DFT results

Compound  Symmetry  System  Method  Remark  Result
CdGeAsP  I212121  -  r2SCAN with spin–orbit coupling  The undoped crystal's own electrons and holes change the coefficient by 10 μV/K or more up to 10¹⁸ per cm³ at 900 K, and the second set's often at heavier doping and lower temperature too. Those values hang on the gap, and on giving electrons and holes the same relaxation time. r2SCAN usually makes a gap too narrow. HSE06 gives these bands a gap of 1.07 eV  Sa (undoped, 600 K) -376 μV K⁻¹; Sa (undoped, 900 K) -250 μV K⁻¹; undoped thermopower at 600 K with ∇T along b -393 μV K⁻¹; undoped thermopower at 900 K with ∇T along b -258 μV K⁻¹; Seebeck coefficient Sc of the undoped material at 600 K -370 μV K⁻¹; Seebeck coefficient Sc of the undoped material at 900 K -254 μV K⁻¹
Cu2Te2O5Br2  P-4  absolute temperature 300 K  r²SCAN  -  a-axis lattice thermal conductivity of a single 100 nm grain 0.57 W/(m·K); b-axis lattice thermal conductivity of a single 100 nm grain 0.57 W/(m·K); lattice thermal conductivity along the c axis within a single 100 nm grain 0.92 W/(m·K)
BaTi(PO4)2  C2/m  holes  r2SCAN with spin–orbit coupling  -  Seebeck coefficient S at room temperature and doping concentration 1e+18 cm⁻³ 688 μV K⁻¹; Seebeck coefficient S at room temperature and doping concentration 1e+19 cm⁻³ 490 μV K⁻¹; Seebeck coefficient S at room temperature and doping concentration 1e+20 cm⁻³ 294 μV K⁻¹; Seebeck coefficient S at room temperature and doping concentration 1e+21 cm⁻³ 116 μV K⁻¹
Pb4ScSb3O13  R3m  -  r²SCAN  -  mean atomic volume 14.1 A^3/atom
In4B6O15  R3  mobile electrons  r2SCAN with spin–orbit coupling  -  Seebeck coefficient S at room temperature and doping concentration 1e+18 cm⁻³ -415 μV K⁻¹; Seebeck coefficient S at room temperature and doping concentration 1e+19 cm⁻³ -224 μV K⁻¹; Seebeck coefficient S at room temperature and doping concentration 1e+20 cm⁻³ -75 μV K⁻¹
BaSr2O3  P-3m1  -  HSE  -  high-frequency relative permittivity 3.50; refraction index 1.87; Δn 0.001; optical reflectivity at photon energies below Eg 0.092; clamped-ion polarisability 12.0 Å³ per formula unit
HfS2  Fd-3m  -  r²SCAN  -  F_vib(50 K) 38 meV per atom; F_vib(100 K) 35 meV per atom; F_vib(200 K) 18 meV per atom; F_vib(298 K) -8 meV per atom; F_vib(600 K) -130 meV per atom; F_vib(1000 K) -351 meV per atom
SrCaZnBi2  Cmc21  -  HSE06 with spin–orbit coupling  -  Seebeck coefficient Sc of the undoped material at room temperature 39 μV K⁻¹; Seebeck coefficient Sc of the undoped material at 600 K 48 μV K⁻¹; Seebeck coefficient Sc of the undoped material at 900 K 49 μV K⁻¹